Computed values

When CH3OH* → CH2OH* + H* on Ru(10-15) with 1.2 nm⁻² of preadsorbed 1,3-cyclohexadiene (1.69 nm² cell, chd: 1,3-cyclohexadiene) is calculated with r2SCAN+rVV10//rev-vdW-DF2 (remark: the same calculation in rev-vdW-DF2 missed its lab check on clean surfaces' barriers; any barrier to entering the layer is left out), the TS energy vs. gas-phase reactant is -0.49 eV.
We ran r2SCAN+rVV10//rev-vdW-DF2 on the reaction HCOOH* → COOH* + H* on Mo(110) precovered with 1.7 (CH3)3CN per nm² (1.75 nm² cell) (remark: the same calculation in rev-vdW-DF2 missed its lab check on clean surfaces' barriers; any barrier to entering the layer is left out) and found that its TS energy vs. gas-phase reactant is -1.64 eV.
When the reaction Rh(C2H4)2(Cp)* → Rh(C2H4)2* + (Cp)* on Rh(211) precovered with 7.3 CO per nm² (supercell area of 1.78 nm²) is calculated with rev-vdW-DF2 (remark: this method missed its lab check on clean surfaces' barriers; only an estimate, as no saddle converged; the top lies below the separated reactants or products), the TS energy vs. gas-phase reactant is -1.65 eV.